First-principles data

Q: What does r²SCAN give for t-LaVO$_{4}$?
A: The electron effective mass in the ab plane is 1.4 mₑ and the electron effective mass along [001] is 1.1 mₑ.

Q: What does r2SCAN+U+rVV10 give for Rb$_{2}$LiCrI$_{6}$ (rubidium lithium chromium iodide) [C2/m]?
A: The m$_{e}$*[010] is 1.4 mₑ, the electron mass 12° off the [10−1] direction is 24 mₑ and the electron mass 24° off the [101] direction is 42 mₑ.

Task: estimate the r2SCAN+rVV10 result for Cs2LiCl3 [C2/c].
Answer: m$_{e}$*[010] 0.41 mₑ, effective mass of electrons at an angle of 3° to the normal of the (100) plane 0.42 mₑ and electron m* at 3° relative to the c axis 0.47 mₑ

Q: What does r2SCAN+rVV10 give for Mn$_{2}$HfSe$_{6}$ (manganese hafnium selenide) [C2/m]?
A: The m$_{e}$*[010] is 0.91 mₑ, the electron mass 21° off the [101] direction is 6.2 mₑ and the electron mass 7° off the [10−1] direction is 16 mₑ.

Task: estimate the r2SCAN+rVV10 result for Sr$_{2}$PuS$_{4}$ (strontium plutonium sulfide) [Pbam].
Answer: m$_{e}$*[010] 2.5 mₑ, electron effective mass along [001] 3.3 mₑ and electron effective mass along a 6.8 mₑ

Q: What does r2SCAN+rVV10 give for Na$_{4}$ScPu$_{3}$Se$_{8}$ (sodium scandium plutonium selenide) [R-3m]?
A: The electron effective mass in the ab plane is 5.7 mₑ.

Task: estimate the r2SCAN+rVV10 result for K$_{2}$EuBr$_{4}$ (potassium europium bromide) [Pbam].
Answer: electron effective mass along [001] 0.33 mₑ, electron effective mass along a 0.47 mₑ and m$_{e}$*[010] 0.49 mₑ

Q: What does r2SCAN+U give for RaGd$_{2}$CoO$_{5}$ (radium gadolinium cobalt oxide) [Immm]?
A: The electron effective mass along [001] is 0.64 mₑ, the electron effective mass along a is 1.0 mₑ and the m$_{e}$*[010] is 1.1 mₑ.